First-principles data

CaCoPH (space group R-3m)
functional: SevenNet-l3i5 (machine-learned potential)
G_Hill: 27.64 GPa
Hill Young's modulus E_H: 74.15 GPa
elastic constant C11: 119.4 GPa
elastic constant C12: 77.86 GPa
elastic constant C13: 45.03 GPa
elastic constant C33: 127.8 GPa

Al5P3Sb2 (space group R3m)
functional: HSE06
V/N: 23.8 Å³ per atom

Li2MgH4 (space group I4/mmm)
functional: r²SCAN
mass density: 0.966 g/cm^3
mean NN distance: 1.821 Å
a-axis length: 3.684 Å
unit-cell parameter c: 10.69 Å
mean distance between the lithium site and the 9 closest atoms: 2.458 Å

NiAl4Sn (space group P4/mmm)
functional: HSE06
V/N: 18.4 Å³ per atom

BeCu2SiSe4 (space group I-42m)
functional: SCAN
V/N: 19.6 Å³ per atom

Nb2MoRu (space group P4/mmm)
functional: LDA
remark: without LO-TO splitting
highest-frequency Γ mode without LO–TO splitting: 256 cm⁻¹

Al4Si (space group I4/m)
functional: LDA (VWN)
near-Fermi-level density of states (DOS, window half-width ≈ 0.2 eV): 0.394 states/eV per atom

ordered In0.5Al0.5P (space group P-4m2), pressurized to 1.5 GPa
functional: GGA-PBEsol
V/N: 22.4 Å³ per atom

CsRbMg2As2 (space group P4mm)
functional: PBEsol on HSE06 bands+SOC
electron mobility (directional average, 300 K): 343.3 cm² V⁻¹ s⁻¹
electron mobility in the ab plane at room temperature: 372.6 cm² V⁻¹ s⁻¹
electron mobility along the c axis at room temperature: 284.5 cm² V⁻¹ s⁻¹
hole mobility at room temperature averaged over x, y and z: 28.62 cm² V⁻¹ s⁻¹
hole mobility within the (001) plane at room temperature: 39.08 cm² V⁻¹ s⁻¹
μ_h,c (300 K): 7.701 cm² V⁻¹ s⁻¹

In2AlGaAs2Sb2 (space group Pm), (001) biaxial strain, ε = +3%
functional: GGA-PBEsol
remark: without LO-TO splitting
highest-frequency Γ mode without LO–TO splitting: 310 cm⁻¹

TaVGa (space group Imma)
functional: GGA-PBEsol
elastic Debye temperature θ_D: 417.1 K

BeCd2Te3 (space group P3m1)
functional: r²SCAN
wavenumber of the lowest-lying optical phonon at the Brillouin zone centre (negative if imaginary): 20.83 cm⁻¹
mean clamped-ion dielectric constant: 7.332
polarization-averaged long-wavelength refractive index: 2.708

Cu2Te (space group P6_3/mmc)
functional: r²SCAN
remark: without LO-TO splitting
highest-frequency Γ mode without LO–TO splitting: 217 cm⁻¹

MgZn3O4 (space group P-43m), at 6 GPa
functional: r²SCAN
V/N: 11.4 Å³ per atom

Cs3RbAu2P2 (space group Pm)
functional: r²SCAN
remark: doubtful
static relative permittivity: 14.2

BiSb3S4Te2 (space group Pm)
functional: optB86b-vdW
average electron effective mass: 0.17 m_0

NbSe2 (space group R-3m)
functional: HSE06+D3(BJ)
calculated E_gap: 0.00 eV
experiment: NbSe2 (P63/mmc): band gap 0 eV (a metal, no gap)

Sc2WB6 (space group P6/mmm)
functional: LDA
near-Fermi-level density of states (DOS, window half-width ≈ 0.2 eV): 0.109 states/eV per atom

Sr2PdPtO6 (space group P312)
functional: r2SCAN+D3(BJ)
mean clamped-ion dielectric constant: 4.645
polarization-averaged long-wavelength refractive index: 2.155

Pd3Ni3GeSi2 (space group P-6)
functional: HSE06
calculated E_gap: 0.00 eV

Ba2AgCuAl6 (space group R-3m)
functional: PET-OMat-S (machine-learned potential)
B_0: 51 GPa

CaNiGeSi2 (space group I4mm)
functional: r²SCAN
near-Fermi-level density of states (DOS, window half-width ≈ 0.2 eV): 0.270 states/eV per atom

ordered Hg0.6Mg0.4Se (space group R3m)
functional: SevenNet-0 (machine-learned potential)
G_Hill: 12.60 GPa
Hill Young's modulus E_H: 34.50 GPa
elastic constant C11: 65.04 GPa
elastic constant C12: 35.13 GPa
elastic constant C13: 31.92 GPa
elastic constant C33: 68.63 GPa

TaMn4Ru (space group F-43m), +2% (111) biaxial strain, out-of-plane dimension fixed
functional: HISS
near-Fermi-level density of states (DOS, window half-width ≈ 0.2 eV): 0.487 states/eV per atom
strain energy per atom: 19.38 meV atom⁻¹
average in-plane stress (σ_xx + σ_yy)/2 (tensile > 0): 12.15 GPa